* trigonal PtVTe₄ [P3̄m1]: DFT-PBEsol net magnetic moment 0.26 μB per atom
* hexagonal ZnCuO₂ [P6̄m2]: DFT-PBE (remark: doubtful) net magnetic moment 0.05 μB per atom
* tetragonal NiRbTlF₄ [I4mm]: LDA+U net magnetic moment 0.29 μB per atom
* monoclinic RuTiO₄ [P2₁/c]: DFT-PBEsol net magnetic moment 0.09 μB per atom
* Mn3Co6Ga2Si [I4/mmm], +1% biaxial strain in the (001) plane, other dimensions held: DFT-PBEsol net magnetic moment 1.09 μB per atom
* monoclinic VTaS₅ [Pm], at 1 GPa: DFT-PBE net magnetic moment 0.03 μB per atom
* Co5Pd [R32]: DFT (LDA) net magnetic moment 1.42 μB per atom
* hexagonal Ni₃Rh₃LuP₄ [P6̄m2]: DFT-PBE net magnetic moment 0.00 μB per atom